r2SCAN+rVV10 run on a-SiO2 functionalized with OH at 4.1 groups/nm², O atom (in C3H9HfNO; bonded to H and Hf) of the adsorbed product of the step (O)2Hf(NEtMe)2* + H2O → (O)2Hf(NEtMe)(OH)* + HNEtMe (earlier: Hf(NEtMe)4 binds at O-H and loses NEtMe as HNEtMe, then the grafted group loses NEtMe as HNEtMe to another O-H), coverage 0.69 per nm² (remark: one small patch, and a learned potential made the glass; the surface is metastable, as it has a lower form; the product may have lower forms) finished: bond length O-H = 0.95 Å, bond length O-Hf = 1.92 Å, height above the adsorbate-free surface's top heavy atom = 2.1 Å